[HSE06 on r2SCAN geometries] Si in Fd-3m, Co on Si's site at the Frank partial of interstitial type, Burgers vector 1/3⟨111⟩, line along ⟨110⟩, fault plane (111), core structure: 5/7 ring, with every atom fourfold, one defect per 15.4 Å of line (remark: the same calculation in r2SCAN missed its lab check): binding energy to the dislocation (positive = attractive) at a Fermi level 0.19 eV above the VBM = 1.65 eV, binding energy to the dislocation (positive = attractive) at a Fermi level 0.8 eV above the VBM = 1.32 eV
[HSE06 on r2SCAN geometries] SiC in P63mc, B on Si's site at the Si core of the basal 90° Shockley partial, 4H polytype, Burgers vector 1/3⟨1-100⟩, line along ⟨11-20⟩, glide plane (0001), core structure: glide set, with the double-period reconstruction, one defect per 12.3 Å of line (remark: the same calculation in r2SCAN missed its lab check in Si): Eb to the dislocation (Eb > 0 attractive), EF at midgap, q_core = +1, q_bulk = -1 = 0.99 eV, Eb to the dislocation (q = 0, Eb > 0 attractive) = 2.20 eV, Eb to the dislocation (q = -1, Eb > 0 attractive) = 0.60 eV
[r²SCAN] cubic gallium arsenide in F-43m, substitutional S on the As site at the As core of a Lomer dislocation, Burgers vector 1/2⟨110⟩, line along ⟨110⟩, glide plane (001), core structure: 5/7 ring, one defect per 16.0 Å of line (remark: this method missed its lab check in Si; the clean dislocation would itself be charged; includes the potential of a charged line, which depends on the cell; the crystal between the cell's cores is strongly sheared): Eb to the dislocation (q = +1, Eb > 0 attractive) = 0.39 eV